{"compound": "the gas-phase dissociative ionization e⁻ + ScHEt2 → ScEt2 + H⁺ + 2 e⁻", "method": "B2GP-PLYP-D3(BJ)//ωB97X-D3(BJ)", "remark": "not checked against measurements", "thermochemical threshold at 0 K [eV]": 16.77}
{"compound": "gas-phase ion-pair formation e⁻ + Zn(nPr) → Zn⁺ + nPr⁻ + e⁻", "method": "r2SCAN-D4//ωB97X-D3(BJ)", "remark": "not checked against measurements", "thermochemical threshold at 0 K [eV]": 10.16}
{"compound": "electron-induced ion-pair dissociation of gaseous Pt(C2H4)(CO)2 into C2H4⁺ and Pt(CO)2⁻", "method": "B2GP-PLYP-D3(BJ)//ωB97X-D3(BJ)", "remark": "not checked against measurements", "thermochemical threshold at 0 K [eV]": 10.54}
{"compound": "gas-phase dissociative ionization e⁻ + Al(OEt)3 → Al(OEt)2 + OEt⁺ (rearranged) + 2 e⁻", "method": "r2SCAN-D4//ωB97X-D3(BJ)", "remark": "not checked against measurements", "thermochemical threshold at 0 K [eV]": 11.02}
{"compound": "gas-phase dissociative electron attachment e⁻ + GeH(OMe)3 → GeH(OMe)2 + OCH3⁻", "method": "B2GP-PLYP-D3(BJ)//ωB97X-D3(BJ)", "remark": "not checked against measurements", "thermochemical threshold at 0 K [eV]": 2.43}
{"compound": "gas-phase dissociative ionization e⁻ + BMeBr2 → BBr2⁺ + CH3 + 2 e⁻", "method": "PBE0-D3(BJ)//ωB97X-D3(BJ)", "remark": "not checked against measurements", "thermochemical threshold at 0 K [eV]": 11.58}
{"compound": "gas-phase negative ion formation via e⁻ + GeFI3 → GeFI2 + I⁻", "method": "B2GP-PLYP-D3(BJ)//ωB97X-D3(BJ)", "remark": "not checked against measurements", "thermochemical threshold at 0 K [eV]": -0.47}
{"compound": "the gas-phase dissociative electron attachment e⁻ + PdCp(allyl) → Pd(allyl) + Cp⁻", "method": "ωB97M-V//ωB97X-D3(BJ)", "remark": "not checked against measurements", "thermochemical threshold at 0 K [eV]": 1.26}
{"compound": "gas-phase dissociative electron attachment e⁻ + nBu → 1-C4H8 + H⁻", "system": "parent molecule: butyl radical", "method": "ωB97M-V//ωB97X-D3(BJ)", "remark": "not checked against measurements", "thermochemical threshold at 0 K [eV]": 0.63}
{"compound": "gas-phase dissociative ionization e⁻ + nPrCHO → nPr⁺ (rearranged) + HCO + 2 e⁻", "system": "parent molecule: butanal", "method": "ωB97M-V//ωB97X-D3(BJ)", "thermochemical threshold at 0 K [eV]": 10.63}
{"compound": "NbCl⁻ + F dissociation channel of electron attachment to an isolated NbFCl molecule", "method": "CCSD(T)//ωB97X-D3(BJ)", "remark": "not checked against measurements; a ground state's spin is unsure", "thermochemical threshold at 0 K [eV]": 5.50}
{"compound": "gas-phase dissociative electron attachment e⁻ + AlMe(NHtBu) → Al(NHtBu) + CH3⁻", "method": "ωB97M-V//ωB97X-D3(BJ)", "remark": "not checked against measurements", "thermochemical threshold at 0 K [eV]": 1.49}